{"compound": "hydroxylated monoclinic ZrO2(-111), with 4.5 bridging OH per nm²", "system": "surface Zr atom (bonded to 6 O, and to N of the adsorbate; 1.5 Å below the adsorbate-free surface's top heavy atom) beside the adsorbed product of the step O-Zr(C5H5)(NMe2)2* → O-ZrH(C5H5)(NMe2)* + MeN=CH2 (earlier: ZrCp(NMe2)3 binds at O-H and loses NMe2 as HNMe2), coverage 0.75 per nm²", "method": "r2SCAN on r2SCAN+rVV10 geometries", "remark": "the product may have lower forms", "ground-state QTAIM charge of Zr [e]": 2.65, "QTAIM charge of Zr in the presence of the core hole, including the hole's charge [e]": 2.68}